| compound | symmetry | case | method | remark | result |
|---|---|---|---|---|---|
| orthorhombic Al8Cu5CoNi2 | Amm2 | - | r2SCAN | - | mean separation ⟨d⟩ between cobalt and its 8 closest neighbors 2.494 angstrom |
| (100)-oriented orthorhombic WYN3 surface | Ama2 | 5.6 Å thick film | MACE-MPA-0 (machine-learned potential) | - | surface formation energy 1.4 J m-2 |
| trigonal Al3Cu2Ag3 | P3m1 | - | AM05 | - | DOS near E_F (about ±0.4 eV) 0.309 states/eV per atom |
| (010)-oriented monoclinic AlBa2SiP surface | P2_1/m | 4.3 Å thick film | optPBE-vdW | - | calculated lowest direct bandgap 0.153 eV |
| monoclinic Pt2SSe2Te | P2_1 | nanosheet, 2L | HSE06 | doubtful | ionisation energy 6.2 eV |
| monoclinic Bi4Te3SeS2 | Cm | - | r²SCAN+D3(BJ) | - | cell volume per atom 31 Å³ per atom |
| trigonal Nb4Sr4BaO15 | P3m1 | - | HSE06 | doubtful: the cell and its end members may not have kept one structure | E_mix (ref. Ba5Nb4O15 and Sr5Nb4O15, both P-3m1) -2.171 meV per atom |
| CoNiCu3 | R3m | (11-20) surface, 5.0 Å film | PBEsol | - | E_vac − E_F 4.6 eV |
| Ca2MnSbO6 | P21/m | Zn substituting for Mn, 1 in 4 | PBEsol | not the ground state | substitution energy E_sub 0.6 eV |
| CaYCu2Ge2 | P-3m1 | (11-20) surface, 8.4 Å film | PBEsol | - | DOS near E_F (about ±0.2 eV) 0.483 states/eV per atom |
| C15 Pt2Pu | - | - | PBEsol+D3(BJ)-ATM | - | DOS near E_F (about ±0.4 eV) 2.223 states/eV per atom; electron spin polarization in an energy window around E_F 79.71 %; maximum local spin moment 4.968 μB |
| LaAl2Si2 | Fmmm | - | r2SCAN | - | DOS near E_F (about ±0.4 eV) 0.499 states/eV per atom |
| cubic PtSbAs | P2_13 | - | r2SCAN | - | formation energy per atom -0.5 eV per atom |
| hexagonal Cu3Co | P-6m2 | - | r2SCAN | - | cell volume per atom 11 Å³ per atom |
| (010)-oriented monoclinic ZnCd3S3Se surface | Cm | 10.2 Å thick film | r²SCAN+D3(BJ) | - | calculated lowest direct bandgap 2.163 eV |
| ErSeI | Pmmn | - | rVV10 | not the ground state | cell volume per atom 35 Å³ per atom |
| tetragonal GaRh2Ir4Mo | P4/mmm | - | OFR2 | - | calculated energy band gap 0.0 eV |
| SiS2 | - | nanosheet | HISS | - | ionisation energy 7.5 eV |
| Ba3CaSn2O9 | P-3m1 | - | PBEsol | - | DOS near E_F (about ±0.4 eV) 0.815 states/eV per atom |
| tetragonal Ni2HfB2 | I4/mmm | - | PBEsol | - | bulk modulus K 257 GPa |
| monoclinic HBiSe2O6 | Cc | - | rVV10 | - | cell volume per atom 15 Å³ per atom |
| In4Al2P3Sb3 | R3 | - | PET-OMAD-S (machine-learned potential) | - | C44 18.88 GPa; highest zone-center phonon frequency of the computed cell 348.4 cm^-1; Poisson's ratio (Hill) 0.323; calculated Vickers hardness (empirical relation) 3.274 GPa; polycrystalline longitudinal sound velocity 4.130 km s⁻¹; shear sound speed (polycrystalline) 2.114 km s⁻¹ |
| BaZnO2 | Pna21 | (100) surface, 9.5 Å film | HSE06 | - | calculated lowest direct bandgap 2.766 eV |
| Zr4WGe3 | I4/mcm | - | HSE06 | - | DOS near E_F (about ±0.4 eV) 0.389 states/eV per atom |